Computed values

Compound & Space group & Functional & Result \\
\hline
C$_{12}$H$_{2}$AgBr$_{2}$N$_{4}$ & P-1, no. 2 & HSE06+SOC & intrinsic Seebeck coefficient at 300 K with DOS scattering -125 μV/K \\
PtMnS$_{4}$ & C2/m, no. 12 & r2SCAN+SOC & orbital magnetic moment of manganese with spins along the b axis 0.002 μ_B; orbital moment per Mn atom (M ∥ a) -0.004 μ_B \\
TiPu$_{2}$Ca$_{3}$N$_{6}$ & Cm, no. 8 & r2SCAN & net spin moment 0.67 μ_B/atom \\
AlAuTa$_{2}$ & Pmmm, no. 47 & r2SCAN & abs(C$_{Q}$) for Au 265 MHz; highest pure quadrupole resonance frequency of gold 140 MHz \\